Calculated properties

compound; symmetry; functional; volume [A^3/atom]
SnCoMg2; P63/mmc, no. 194; DFT-r2SCAN; 18